First-principles data

SrAl$_4$ (I4/mmm), $\mathrm{In_{Al}}$ (4-fold site), site fraction 1/20 / PBEsol / density of states within about 0.4 eV of the Fermi level: 0.292 states/eV per atom
zirconium monosulfide (Pmmn), $\mathrm{Hf_{Zr}}$, +1% equibiaxial strain parallel to (100), Hf doping level 25% / r²SCAN / density of states within about 0.4 eV of the Fermi level: 0.548 states/eV per atom
Si$_6$C$_5$Ge (Pmm2), neutral $\mathrm{v_{C}}$ (site 3 of 3), 48-atom host supercell / PBEsol / density of states within about 0.4 eV of the Fermi level: 0.077 states/eV per atom
TiP-type zirconium monoarsenide (P6$_3$/mmc), $\mathrm{Si_{As}}$ (site 2 of 2), site fraction 1/16 / PBE / density of states within about 0.4 eV of the Fermi level: 0.366 states/eV per atom
CaLaCd$_2$ (Fm-3m), neutral $\mathrm{La_{Cd}}$, 32-atom host supercell / WC / density of states within about 0.4 eV of the Fermi level: 0.841 states/eV per atom
Ta2Nb3CN4 (P3m1), Si substituting for C, 1 in 4 / PBE / density of states within about 0.4 eV of the Fermi level: 0.318 states/eV per atom
ordered NbS$_{0.5}$Se$_{1.5}$ (P-6m2) / GFN1-xTB (tight binding) / density of states within about 0.4 eV of the Fermi level: 1.061 states/eV per atom
Pt$_6$TiSi$_2$ (P3) / r²SCAN / density of states within about 0.4 eV of the Fermi level: 0.235 states/eV per atom
SnSi3C2Ge2 (P3m1), In substituting for Sn, 1 in 4 / LDA / density of states within about 0.4 eV of the Fermi level: 0.114 states/eV per atom
NbSi5C3Ge3 (P3m1), N substituting for C (site 3 of 3), 8.33% N / GFN1-xTB (tight binding) / density of states within about 0.4 eV of the Fermi level: 0.556 states/eV per atom
ordered In$_{0.5}$Ga$_{0.5}$Sb (R3m) / LDA (remark: doubtful) / density of states within about 0.4 eV of the Fermi level: 0.051 states/eV per atom
Mg$_{16}$ScAl$_{12}$ (I-43m), $\mathrm{In_{Mg}}$ (16-fold site), site fraction 1/16 / LDA / density of states within about 0.4 eV of the Fermi level: 0.379 states/eV per atom
Nb3B4 (Immm), under -2% of biaxial strain in the (001) plane / PBE / density of states within about 0.4 eV of the Fermi level: 0.293 states/eV per atom
Ta$_2$NbN$_3$ (P-6), neutral $\mathrm{Nb_{Ta}}$ (6-fold site), 36-atom host supercell / PBE / density of states within about 0.4 eV of the Fermi level: 0.123 states/eV per atom
TaWAl$_{10}$ (P312) / PBE (remark: doubtful) / density of states within about 0.4 eV of the Fermi level: 0.291 states/eV per atom
LiAgSnSb$_2$ (P-4m2) / PBE / density of states within about 0.4 eV of the Fermi level: 0.212 states/eV per atom
ordered Hf$_{0.6}$Zr$_{0.4}$N (Immm), neutral $\mathrm{v_{N}}$ (site 3 of 3), 30-atom host supercell / PBEsol / density of states within about 0.4 eV of the Fermi level: 0.305 states/eV per atom
MoVS3Se (P3m1), neutral Se vacancy, 24-atom cell / LDA / density of states within about 0.4 eV of the Fermi level: 0.492 states/eV per atom / net spin moment of the cell: 0.000 μB / largest spin moment on one atom: 0.000 μB
MoReS$_4$ (Pmmn) / r²SCAN / density of states within about 0.4 eV of the Fermi level: 0.391 states/eV per atom
Hf6O (P-31c), neutral O interstitial, 42-atom cell / r²SCAN / density of states within about 0.4 eV of the Fermi level: 0.504 states/eV per atom
ScCd$_3$ (P6$_3$/mmc), $\mathrm{Zr_{Sc}}$, site fraction 1/6 / PBE / density of states within about 0.4 eV of the Fermi level: 0.595 states/eV per atom
CdI2-type iron(II) iodide, neutral $\mathrm{v_{Fe}}$, 27-atom host supercell / r²SCAN / density of states within about 0.4 eV of the Fermi level: 0.480 states/eV per atom / spin polarisation near the Fermi level: -94.40 % / net spin moment of the cell: 34 μB / largest spin moment on one atom: 3.682 μB
TaVNbTe6 (Cm) / r2SCAN+rVV10 / density of states within about 0.4 eV of the Fermi level: 0.404 states/eV per atom
In$_2$Ag$_5$AuO$_4$ (Pm) / PW91 / density of states within about 0.4 eV of the Fermi level: 0.155 states/eV per atom